Compound  Symmetry  Method  Remark  Result
Sr2AlTaO6  I4/m  PBEsol  -  calculated density 6.787 g/cc; mean nearest-neighbor separation 2.075 Å; lattice parameter a 5.493 Å; cell length c 7.771 Å; average Ta-site bond length (6 nearest neighbors) 1.977 Å
BaMgAg  P4/nmm  r2SCAN  -  calculated density 4.682 g/cc; mean nearest-neighbor separation 3.111 Å; lattice parameter a 4.733 Å; cell length c 8.532 Å; average Ag-site bond length (4 nearest neighbors) 2.889 Å
B₅Al₂P₄As₃  R3m, No. 160  r2SCAN  -  calculated density 3.640 g/cc; mean nearest-neighbor separation 2.059 Å; lattice parameter a 3.442 Å; cell length c 60.90 Å; average B-site bond length (4 nearest neighbors) 2.070 Å
MgZnPb2Br8  C2/m  r2SCAN+D3(BJ)  -  calculated density 5.171 g/cc; mean nearest-neighbor separation 2.725 Å; lattice parameter a 12.55 Å; b-axis length 7.984 Å; cell length c 9.442 Å; β angle of the conventional unit cell 129.1 °
TeS  P6₃mc, No. 186  PBEsol  -  calculated density 3.444 g/cc; mean nearest-neighbor separation 2.612 Å; lattice parameter a 4.386 Å; shortest distance between tellurium and a neighbouring atom 2.612 Å
Sr2EuCaMg2  I4/mmm  PBEsol  not the ground state  calculated density 3.095 g/cc; mean nearest-neighbor separation 3.562 Å; lattice parameter a 5.776 Å; cell length c 26.75 Å; average distance from the Sr site to its first coordination shell 3.818 Å
Y2RuPdZn  Imm2  r2SCAN  -  calculated density 7.418 g/cc; mean nearest-neighbor separation 2.698 Å; lattice parameter a 4.127 Å; b-axis length 8.302 Å; cell length c 5.889 Å; average Pd-site bond length (10 nearest neighbors) 2.905 Å
LuY₄  I4/m, No. 87  r2SCAN  -  calculated density 5.448 g/cc; mean nearest-neighbor separation 3.554 Å; lattice parameter a 8.001 Å; cell length c 5.052 Å; average Lu-site bond length (12 nearest neighbors) 3.572 Å